DFT results

[DFT-r2SCAN] Fe4TiSi3 [P4/mmm], -2% biaxial strain in the (001) plane: lattice strain Δd/d_0 of the (001) planes = 1.257 %